Simulation summary

r2SCAN on r2SCAN+rVV10 geometries gives an F atom (bonded to Hf of the surface) of intact adsorbed ClF3 on amorphous HfO2 with 6.7 F per nm² (coverage 0.84 per nm²) (remark: one small patch, and a learned potential made the glass; the surface is metastable, as it has a lower form; partly dissociated, with a bond stretched by over 18%; at best metastable, as a reacted form is lower) a Bader effective charge of fluorine in the ground state of -0.65 e, a final-state partial charge on F from Bader analysis, including the charge of the core hole of 0.00 e and a number of electrons gained by the adsorbate on core-hole formation from Bader analysis, which overestimates the charge transfer of 0.23.
DFT (r2SCAN) gives the Ge-F pair (Ge_La–F_O) in A-lanthanum sesquioxide (charge +2, on the O site with 6 La at 2.73 Å, atom: F with 5 La at 2.54 to 2.88 Å and 6 O at 2.94 to 3.22 Å, part of the defect) a ground-state partial charge on fluorine from Bader analysis of -0.85 e.